Simulation summary

At the DD-PBE0 on HSE06 geometries level, a complex of a substitutional vanadium impurity at the silicon site and fluorine at an interstitial site in 4H-carborundum (P63mc) (4H polytype, charge -1, spin 1/2, on the hexagonal site of Si, about Cs symmetry, nucleus: Si with 4 C at 1.84 to 1.89 Å, 3.11 Å from the atom with the most spin, mean of 2 alike) (remark: a mean over unlike nuclei or directions) shows a spin-up minus spin-down electron count in the atom's Voronoi cell of 0.004 electrons.
According to G0W0@ωB97X-D3(BJ)//ωB97X-D3(BJ), gaseous MoHCl2 (name: dichlorohydridomolybdenum) (remark: not checked against measurements) has a vertical ionization energy from occupied level 13 (counted from the HOMO, degenerate levels as one) of 24.8 eV.
At the ωB97M-V//ωB97X-D3(BJ) level, the gas-phase abstraction Sc(Me-amd)Cp2 + OH → Sc(CH3NC(CH2)NCH3)Cp2 + H2O (Me-amd: N,N'-dimethylacetamidinate) shows an Eckart tunneling coefficient of the highest-lying transition state at 100 °C of 1.3, an Eckart tunneling coefficient of the highest-lying transition state at 200 °C of 1.2, an Eckart tunneling coefficient of the highest-lying transition state at 300 °C of 1.1 and an Eckart tunneling coefficient of the highest-lying transition state at 400 °C of 1.1.
At the B3LYP-D4/C-PCM level, intermediate 2 of the GeH2F-SiH3 + HF2⁻ reaction in water (Ge–Si scission, cluster model of SiGe) (3 further explicit waters, etchant at 1 mol/L, associative path; at this point: with the bond broken and a new group on the center) shows a length of the Ge–Si bond to the leaving group of 3.440 Å.
According to RPBE on rescaled r²SCAN geometries, a free-standing 0.48 nm diameter [110] nanowire of Al3Zr (I4/mmm) (D023 structure, 6 atoms per repeat, as Al4Zr2) has a DOS at EF of 0.762 states/(eV atom).
At the HSE06 level, a Ga vacancy near the interface of pseudomorphic Al0.25Ga0.75N on GaN(0001) (3.5 Å into the Al0.25Ga0.75N from interface 2, the N face, (000-1), of GaN against Al0.25Ga0.75N, at a site bonded to 4 N) (remark: one site in one model; the defect moves or rebonds away from this site) shows a net spin magnetic moment in charge state +3 of 0.00 Bohr magnetons and a shortest distance between N atoms on opposite sides of the vacancy, charge state +3 of 1.26 Å.
At the optB86b-vdW on r²SCAN geometries level, a substitutional osmium impurity at the tantalum site in Ta2N (tantalum heminitride) (P-31m) (remark: not checked against measurements) shows a solution energy of Os relative to bulk Os and bulk Ta of 2.78 eV.
According to HSE06 on r²SCAN geometries, an O atom (neighbours In at 2.05 Å (which has 4 O), In at 2.10 Å (5 O), In at 2.14 Å (3 O); 2.82 Å from the defect) at an O vacancy holding one H (charge 0; as H on metal; the missing O was bonded to 2 In and 1 Ga; nearest metals Ga at 1.8 Å, In at 2.3 Å, Zn at 2.9 Å, In at 3.0 Å and Ga at 3.1 Å) in low-density a-InGaZnO4 model with ρ = 4.75 g·cm⁻³ (remark: a learned potential made the glass; this form is never the stable one in HSE06) has a Ns↑ − Ns↓ in the atom's PAW sphere of 0.013 electrons and a p-projected spin density integrated over the atomic PAW sphere of 0.067 electrons.
According to optB88-vdW//rev-vdW-DF2, the reaction Rh(acac)(cod)* → Rh(cyclo[CCH2CH2CHCHCH2CH2CH])(acac)* + H* on Rh(211) precovered with 5.6 Al per nm² (1.78 nm² cell, acac: acetylacetonate, cod: 1,5-cyclooctadiene) (remark: the same calculation in rev-vdW-DF2 missed its lab check on clean surfaces' barriers) has an apparent activation energy relative to the gas-phase reactant of -2.63 eV.
At the RPBE on r²SCAN geometries level, the recoil ejection of AsS from the surface of GaAs(100)-(2×2), ending in As-S pairs (kick along the outward normal to the group AsS as a whole with ligands that it shared with its neighbours, which has 2 As-Ga and 2 S-Ga bonds to the surface and whose As is outermost, 1.28 nm² cell at 0 K) (remark: not checked against measurements) shows an energy to remove a neutral AsS fragment to infinity without any relaxation of 5.83 eV.
According to DD-r²SCAN, a substitutional vanadium impurity at the boron site in c-boron nitride (total magnetic moment 0 μB for q = +2 and 1 μB for q = +1) has an offset ΔQ of the potential energy curve minima for charge states +2 and +1 of 0.56 amu^½ Å and a largest shift in atomic position between the relaxed +2 and +1 charge states of 0.05 Å.
At the r²SCAN with half a core hole level, an O atom (of a hydroxyl; neighbours Ga at 2.01 Å (which has 5 O), Ga at 2.12 Å (6 O), In at 2.26 Å (5 O); H at 0.989 Å; 0.99 Å from the defect) at interstitial H (charge +1; as a hydroxyl; nearest metals Ga at 2.4 Å, Ga at 2.5 Å, Ga at 2.6 Å, Ga at 2.6 Å and In at 2.7 Å) in amorphous 1:4:1 indium-gallium-zinc oxide (broadening = 1 eV, energy calibrated to expt. ZnO peak) (remark: such values missed their lab check; a learned potential made the glass) shows an oxygen K-edge photoabsorption onset (defined by σ reaching 0.25 Mb) of 533.89 eV, an O K-edge XAS centroid (528–548 eV) of 540.46 eV, an O K-edge NEXAFS peak position (1st of 3) of 537.7 eV, an E_peak (O K-edge XAS, 2nd of 3 peaks) of 541.1 eV and an oxygen K-edge NEXAFS peak position (3rd peak out of 3) of 543.1 eV.
At the HSE06 on r²SCAN geometries level, InSb (F-43m) at a substitutional Zn doping level of 9.0×10²⁰ cm⁻³ (In-site dopant fraction x = 6.25%) (neutral dopants in a periodic supercell, lattice constants fixed at the undoped r2SCAN+rVV10 values, without SOC) (remark: not checked against measurements) shows an EV(doped) − EV(undoped) with the host cores aligned of 0.097 eV, a spectral weight retained by the valence band edge of 99 %, a zinc character of the valence band edge of 1.3 %, a conduction-band shift ΔEc relative to the undoped crystal, aligned at the host cores of 0.083 eV, a Bloch character retained by the conduction band edge of 99 % and a zinc character of the conduction band edge of 2.5 %.
According to r²SCAN molecular dynamics, the recoil ejection of AlF from the surface of rearranged form of amorphous Al2O3 with F, then modified (O replaced by 2 F: 5.4 per nm²) (collective outward-normal kick to AlF including bridging ligands, 1 Al-O, 3 Al-F and 1 F-Al surface bonds, Al 2.14 Å below the highest atom, 1.11 nm² cell, 0 K) (remark: not checked against measurements; a learned potential made the glass) has an est. post-escape outward K.E. of AlF3 (recoil energy 13.33 eV) of 0.45 eV, an est. post-escape outward K.E. of AlF3 (recoil energy 14.06 eV) of 0.99 eV, an est. post-escape outward K.E. of AlF3 (recoil energy 15.73 eV) of 2.36 eV and an est. post-escape outward K.E. of AlF3 (recoil energy 19.62 eV) of 4.89 eV.
According to r²SCAN+rVV10, the etch step (*O)3Si(OCH3) + H2O(g) → (*O)2Si(OCH3)(OH) + *OH (H2O breaking the Si-O back bond) on α-SiO2 (cristobalite) (101) functionalized with 4.9 OCH3 groups per nm² (simulation box with 1.63 nm² in-plane area) has a dipole change Δμ per cell along the outward surface normal (adsorbed-product state minus starting surface) of 0.26 e Å.
According to HSE06, a complex of a substitutional nitrogen impurity at the oxygen site and a substitutional silicon impurity at the yttrium site in cubic yttrium(III) oxide (charge -1, spin 1/2, on the Y site with 6 O at a mean 2.28 Å, about C1 symmetry, nucleus: O with 1 Si at 1.69 Å and 3 Y at 2.50 to 2.78 Å, 2.62 Å from the atom with the most spin) (remark: this charge is never the stable one) has a smallest-magnitude principal value of the ¹⁷O hyperfine tensor of -31.2 MHz, a ¹⁷O principal hyperfine coupling constant (middle by magnitude) of -31.8 MHz, a ¹⁷O A-tensor eigenvalue of largest magnitude of -37.6 MHz and a core-polarisation term of the isotropic ¹⁷O HFCC of 0.79 MHz.